Calculated properties

compound; case; functional; remark; out-of-plane IR intensity per cell [km/mol]
(101)-oriented alpha-cristobalite SiO2 with 4.9 Q3 Si-OH surface sites per nm²; band of the O-H stretch of hydrogen-bonded OH bonded to Si (one mode per cell) at the reacting site before the step O-Ru(C5H5)* + HCOOH → O-Ru(O2CH)* + CpH (earlier: RuCp2 binds at O-H and loses Cp as CpH), cell area 1.6 nm²; GGA-PBEsol; not checked against measurements; 33